DFT results

crystal & space group & case & functional & remark & PAW-sphere p spin population of the atom [electrons] \\
\hline
alpha-quartz SiO₂ & - & B-for-Si substitution (B_Si), charge +1, spin 1, about C2 symmetry, nucleus: O with 1 B at 1.47 Å and 1 Si at 1.69 Å, with the most spin, mean of 2 alike & HSE06 & a lower, rearranged state exists; HSE06, which gave the structure, may spread the hole too far & 0.483 \\
m-HfO₂ & - & Sn-for-Hf substitution (Sn_Hf), charge +1, spin 1/2, about C1 symmetry, nucleus: O with 1 Sn at 2.16 Å and 2 Hf at 2.17 to 2.24 Å, with the most spin & HSE06 & - & 0.640 \\
beta-Si₃N₄ & P6₃/m, hexagonal & native N interstitial (Nᵢ), charge +2, spin 1/2, about Cs symmetry, nucleus: N with 3 Si at 1.67 to 1.74 Å, 2.57 Å from the atom with the most spin & HSE06 & - & 0.054 \\
anatase TiO₂ & I4₁/amd, tetragonal & N-for-O substitution paired with H in an interstitial position (N_O–Hᵢ), charge +1, spin 1/2, about Cs symmetry, nucleus: O with 3 Ti at 1.92 to 2.05 Å, 2.55 Å from the atom with the most spin, mean of 2 alike & HSE06 & this charge is never the stable one & 0.045 \\
wurtzite AlN & P63mc & Cl on N's site, charge +1, spin 1/2, about Cs symmetry, nucleus: N with 4 Al at 1.85 to 1.93 Å, 1.85 Å from the atom with the most spin, mean of 2 alike & HSE06 & - & 0.028 \\
GaN & - & F-for-N substitution (F_N), charge +1, spin 1/2, about Cs symmetry, nucleus: N with 4 Ga at 1.90 to 1.98 Å, 3.29 Å from the atom with the most spin & HSE06 & this charge is never the stable one & 0.007 \\
InGaZnO₄ & P2/m, monoclinic & P-for-O substitution (P_O), Ga and Zn ordered in rows, charge 0, spin 1/2, on the O site with 2 Ga and 2 Zn at a mean 2.03 Å, about Cs symmetry, nucleus: O with 1 Ga at 1.90 Å and 3 In at 2.18 to 2.24 Å, 3.09 Å from the atom with the most spin, mean of 2 alike & HSE06 & this charge is never the stable one & 0.017 \\
hafnon (HfSiO₄) & - & N-for-O substitution (N_O), charge +3, spin 1, about C1 symmetry, nucleus: O with 1 Si at 1.63 Å and 2 Hf at 2.15 to 2.22 Å, 2.92 Å from the atom with the most spin & HSE06 & this charge is never the stable one; a lower, rearranged state exists & 0.012 \\